Computed values

| crystal | space group | system | functional | result |
|---|---|---|---|---|
| Os₇Ga₁₂Al₁₂ | Pm-3 | - | r²SCAN | net magnetic moment μ 0.0 μB per atom |
| AlBO₃ | P2₁/c | - | r²SCAN | shear elastic modulus 173 GPa; Young's modulus 421 GPa |
| K₂MgV₂O₇ | P4₂/mnm | - | r2SCAN+U | ρ 2.64 g/cc; energy above the lowest-energy combination of other phases -3 meV per atom |
| LiMg₃HgAuAl₂O₈ | P2/m | - | r2SCAN with independent particles and HSE06's gap, at long wavelengths | zero-frequency birefringence at the independent-particle level 0.152; long-wavelength refractive index (IPA) 2.27 |
| PbTiTeO₆ | Pna2₁ | - | HSE06 | calculated smallest direct band-gap energy Eg,dir 3.07 eV |
| La₂(N₃)NF₂ | C2/m | start: r²SCAN | G0W0@r2SCAN | minimum direct gap from r²SCAN-based G₀W₀ 3.94 eV; energy of the minimum direct gap above Eg in r²SCAN-based G₀W₀ 0.00 eV |
| CaCdZnSb₂ | P3m1 | temperature: 300 | derived from AMSET without the carriers' screening of phonons (r2SCAN's bands fitted to HSE06's, with spin-orbit coupling), and from the phonons' Boltzmann equation (r2SCAN) | peak n-type ZT at 300 K with the calculated lattice thermal conductivity 0.23 |
| Ba(BrO₃)₂ | Pa-3 | - | r2SCAN+rVV10 | net magnetic moment μ 0.0 μB per atom |
| La₂AcPo₃ | P-3m1 | - | r²SCAN | ratio of the second-largest to the largest principal plasma energy 1; solar-weighted absorptance of a planar surface 55 %; visible light transmission (VLT) at 10 nm film thickness 78 %; plasmonic figure of merit −ε′/ε″ at 633 nm 0.08; R at 633 nm 26 %; ΔR between polarizations at 633 nm 0 points |
| Ta₂B₂As | R-3m | - | Meep, on r2SCAN | extinction ratio of the wire-grid polariser at a wavelength of 193 nm 25.6 dB; wire grid polarizer transmission (193 nm) 33 % |
| W₂C | Pbcn | - | r²SCAN | average volume per atom 12 Å³ per atom |
| TlMnO2 | P-1 | - | r²SCAN | maximum local magnetic moment 3.12 μB; μ0M 0.00 T; energetic preference for ferromagnetism over the lowest-lying alternative ordering -76 meV per magnetic atom |